When a Ga atom (bonded to 4 O; 3.73 Å from the defect) at an O vacancy (charge 0; the missing O was bonded to 3 Ga; nearest metals Ga at 1.3 Å, Ga at 1.8 Å, Ga at 1.9 Å, Ga at 3.2 Å and Ga at 3.4 Å) in Ga2O3 (amorphous) is calculated with HSE06 on r2SCAN geometries (remark: such values missed their lab check; a learned potential made the glass; includes a lasting rearrangement of the glass), the C_Q (e²qQ/h) of ⁷¹Ga is -19.2 MHz.

When a Ga atom (bonded to 4 O; 3.99 Å from the defect) at an O vacancy holding one H (charge +1; as H on metal; the missing O was bonded to 1 In, 1 Ga and 2 Zn; nearest metals Ga at 2.0 Å, Zn at 2.2 Å, Zn at 2.4 Å, In at 3.0 Å and Ga at 3.1 Å) in amorphous InGaZnO4 is calculated with r²SCAN (remark: such values missed their lab check; a learned potential made the glass), the C_Q (e²qQ/h) of ⁷¹Ga is -14.6 MHz and the asymmetry parameter of the nuclear quadrupole interaction is 0.75.

When a Ga atom (bonded to 4 O at 1.83 to 1.90 Å) in amorphous gallium-zinc oxide (5:1 Ga:Zn) (quenched structure 1, no defects) is calculated with r²SCAN (remark: such values missed their lab check; a learned potential made the glass), the C_Q (e²qQ/h) of ⁷¹Ga is 17.4 MHz and the asymmetry parameter of the nuclear quadrupole interaction is 0.60.

When a Ga atom (bonded to 4 O; 3.88 Å from the defect) at an O vacancy (charge 0; the missing O was bonded to 3 In; nearest metals In at 1.8 Å, In at 1.8 Å, In at 2.1 Å, Ga at 3.6 Å and Zn at 3.7 Å) in In-Ga-Zn oxide (amorphous, 3:1:2 metal atomic ratio) is calculated with HSE06 on r2SCAN geometries (remark: such values missed their lab check; a learned potential made the glass), the C_Q (e²qQ/h) of ⁷¹Ga is -17.8 MHz.